* NaWCl6 [C2/c]: r²SCAN+U+rVV10 formation energy -1.2 eV per atom
* orthorhombic Ag₂Mg₁₀La [Fmmm, no. 69]: DFT-r2SCAN average Bader volume of La 29.3 Å^3, average Bader volume of Mg 14.8 Å^3, average Bader volume of Ag 42.2 Å^3
* tetragonal HfScAs₂ [I4₁/amd, no. 141]: DFT-r2SCAN Hf NQCC (absolute value) 90.8 MHz, highest pure quadrupole resonance frequency of hafnium 19.5 MHz, electric field gradient V_zz at As -0.58 ×10²¹ V/m², η of the EFG at As 0.61, As NQCC (absolute value) 4.39 MHz, highest pure quadrupole resonance frequency of arsenic 2.33 MHz
* Sr2(CN2)F2 [P-3m1]: DFT-r2SCAN splitting of the top two valence bands 0.00 eV
* monoclinic MnLaSrSbO₆ [Pc, no. 7]: r²SCAN+U magnetic moment 0.0 Bohr magnetons per atom
* rhombohedral ScLuO₂ [R-3m, no. 166]: DFT-r2SCAN electric field gradient V_zz at Lu 22.1 ×10²¹ V/m², η of the EFG at Lu 0.00, Lu NQCC (absolute value) 1863 MHz, highest pure quadrupole resonance frequency of lutetium 399 MHz, electric field gradient V_zz at Sc -14.0 ×10²¹ V/m², η of the EFG at Sc 0.00
* rhombohedral RhMgBa₂ [R3m, no. 160]: r²SCAN+rVV10 absorption cross section per unit volume of a small sphere in water from 400 to 700 nm 25 μm²/μm³, absorption cross section per unit volume of a small sphere in water from 700 to 1350 nm 7.7 μm²/μm³
* Cs2RbSnF6 [R-3m]: DFT-r2SCAN average Bader volume of Cs 39.1 Å^3, average Bader volume of Rb 24.9 Å^3, average Bader volume of Sn 13.9 Å^3, average Bader volume of F 18.4 Å^3
* monoclinic W₂VNb₆ [C2/m, no. 12]: DFT-r2SCAN ⟨q_Bader⟩(Nb) 0.23 e, ⟨q_Bader⟩(V) 0.55 e, ⟨q_Bader⟩(W) -0.95 e
* monoclinic Sc₁₂C₅S [C2/m, no. 12]: DFT-r2SCAN average Bader volume of Sc 17.1 Å^3, average Bader volume of C 19.8 Å^3, average Bader volume of S 24.3 Å^3
* trigonal MnCu₂Cs₃Br₈ [P-3m1, no. 164]: r²SCAN+U+rVV10 average Bader volume of Cs 38.8 Å^3, average Bader volume of Cu 15.1 Å^3, average Bader volume of Mn 12.0 Å^3, average Bader volume of Br 38.7 Å^3
* Ti4ZnN2 [Cmcm]: DFT-r2SCAN average imaginary part of the interband relative permittivity (800–2500 nm) 34
* orthorhombic Ag₄LaBa [Pmmm, no. 47]: DFT-r2SCAN N(E_F) 0.79 per eV per atom
* Ba4Bi2O [P21/m]: r²SCAN shifted to the HSE06 gap with spin–orbit coupling computed onset–gap separation (E_onset − E_gap) 0.18 eV, photon energy at which the direct absorption coefficient reaches 10 μm⁻¹ 1.45 eV, direct absorption coefficient at 589 nm 32 per μm, η_max of an ideal 0.5 μm thick solar cell (direct transitions only) 20.2 %
* tetragonal Al₂Pd₃Sc [P4/mmm, no. 123]: DFT-r2SCAN PDOS(E_F) of scandium 3d orbitals per eV per atom of Sc 0.69, PDOS(E_F) of palladium 4d orbitals per eV per atom of Pd 0.21, PDOS(E_F) of aluminum 3p orbitals per eV per atom of Al 0.25
* orthorhombic ZnCuCa [Pnma, no. 62]: DFT-r2SCAN elastic constant C11 82.4 GPa, elastic constant C12 41.3 GPa, elastic constant C13 35.9 GPa, elastic constant C22 85.1 GPa, elastic constant C23 59.8 GPa, elastic constant C33 75.0 GPa